Computed values

1. rhombohedral barium strontium ruthenium oxide Ba₂SrRuO₆ (space group #148): PBEsol+DMFT (remark: not the ground state) maximum dynamically screened moment of a d shell in the paramagnetic state 1.381 Bohr magnetons, largest instantaneous d-electron local moment 2.071 Bohr magnetons
2. rhombohedral Pd-Zn-Al compound Pd₃Zn₂Al₂ (space group #166), (0001)-oriented surface, slab thickness = 13.6 Å: DFT-r2SCAN mean NN distance 2.528 Å, z_max − z_min of the slab's atomic positions 11.90 Å, shortest interatomic distance 2.483 Å
3. orthorhombic La-Ga-Sn compound La₄GaSn₃ (space group #25), Pb-for-Sn substitution (site 2 of 3), on 1 of 12 sublattice sites: PET-OMAD-S (machine-learned potential) substitution energy 0.50 eV
4. monoclinic Nb₂PdS₄Se₂ (space group #12), Ga-for-Pd substitution, on 1 of 5 sublattice sites: rev-vdW-DF2 electronic density of states near the Fermi level (within about 0.4 eV) 0.171 states/eV per atom
5. rhombohedral indium gallium aluminum phosphide In₂Ga₃Al₂P₇ (space group #160): DFT-PBEsol single-crystal elastic constant C13 41.83 GPa, single-crystal elastic constant C33 157.6 GPa, single-crystal elastic constant C44 37.69 GPa, Hill-averaged Poisson ratio 0.269, theoretical Vickers hardness (Hv, empirical model) 6.494 GPa
6. orthorhombic AlGaAsSb (space group #25): mBEEF electronic density of states near the Fermi level (within about 0.4 eV) 0.401 states/eV per atom
7. IrSiTe (space group P21/c): DFT-HSE06 shortest interatomic distance 2.361 Å
8. monoclinic Ta-Nb-W-Ru compound Ta₅NbW₃Ru₃ (space group #6), neutral vacant W site (site 3 of 3), 24 atoms per supercell: rev-vdW-DF2 (remark: doubtful: the average over energy may be far from the value at the Fermi level itself, and can even change the other way) electronic density of states near the Fermi level (within about 0.4 eV) 0.515 states/eV per atom
9. rhombohedral yttrium indium selenide YInSe₃ (space group #161), (112̄0)-oriented surface, slab thickness = 3.5 Å: DFT-r2SCAN electron affinity 3.69 eV
10. hexagonal V₄N₂PAs (space group #187), (112̄0)-oriented surface, slab thickness = 7.5 Å: DFT-r2SCAN electron work function 4.67 eV
11. rock-salt scandium monoselenide: DFT-r2SCAN E_form -1.82 eV/atom
12. orthorhombic Ca-Y-Rh-Ga compound CaYRhGa (space group #38), (010)-oriented surface, slab thickness = 6.0 Å: DFT-r2SCAN electronic density of states near the Fermi level (within about 0.2 eV) 0.844 states/eV per atom
13. ZrS2IBr (space group P-1): DFT (LDA) calculated minimum vertical band gap 1.282 eV
14. monoclinic Rh-Ni compound Rh₃Ni₇ (space group #12): MACE-MPA-0 (machine-learned potential) cell volume per atom 12.1 Å³ per atom
15. orthorhombic tantalum nickel germanide TaNiGe (space group #62), (010)-oriented surface, slab thickness = 7.5 Å: DFT (LDA) (remark: doubtful: it includes the strain energy of another functional's geometry) γ_surf 2.85 J m⁻²
16. orthorhombic GeSi₆C (space group #38), Sb-for-Ge substitution, on 1 of 4 sublattice sites: DFT-HSE06 electronic density of states near the Fermi level (within about 0.4 eV) 0.099 states/eV per atom
17. orthorhombic Ni₂Pd₄Ge₂Si (space group #38): r2SCAN+rVV10+SOC electronic density of states near the Fermi level (within about 0.4 eV) 0.269 states/eV per atom
18. rhombohedral rhodium sulfide Rh₃S₈ (space group #148), neutral vacant S site (3-fold site), 33 atoms per supercell: DFT-r2SCAN electronic density of states near the Fermi level (within about 0.4 eV) 0.290 states/eV per atom
19. trigonal zirconium niobium aluminum carbide ZrNbAlC (space group #164), Si-for-Al substitution, on 1 of 8 sublattice sites: DFT-HSE06 substitution energy -0.22 eV
20. tetragonal lanthanum cobalt silicide LaCoSi₃ (space group #107), Sr-for-La substitution, on 1 of 5 sublattice sites: TM electronic density of states near the Fermi level (within about 0.4 eV) 0.357 states/eV per atom
21. half-Heusler BiNiZr, (110)-oriented surface, slab thickness = 4.4 Å: DFT-r2SCAN electron work function 4.05 eV
22. triclinic Al₄In₂PSb₅ (space group #1), neutral vacant Sb site (site 1 of 5), relative to the pure elements, supercell of 24 atoms: PET-OMat-S (machine-learned potential) energy of formation 2.74 eV
23. Hg5S3Se2 (space group C2): PET-OMat-S (machine-learned potential) cell volume per atom 28.5 Å³ per atom
24. tetragonal silver cadmium aluminum selenide AgCd₂AlSe₄ (space group #121): PET-MAD-S 1.6 (machine-learned potential) lowest optical phonon frequency at Γ (imaginary shown as negative) 35.21 cm^-1